Calculated properties

Crystal, Symmetry, Case, Method, Result
Al₂TiCl₈, C2/c, "neutral Ti vacancy (VTi), periodic cell with 44 atoms", DD-PBE0, calculated HOMO-LUMO gap 2.017 eV; total spin magnetic moment of the cell 4 μB; largest single-site spin moment (m_max) 1.641 μB
nickel stannate (NiSnO₃), R3̄, "(0001) face, 9.2 Å thick film", PBEsol, net magnetization 0.40 μB/atom
H₂CoO₂, P3̄m1, -, HSE06, net magnetization 0.60 μB/atom
Ga₆InSb₇, P1, "neutral Ga vacancy (VGa) (site 1 of 6), 28-atom cell, chemical potentials of the pure elements", PBEsol, ΔEf 1.89 eV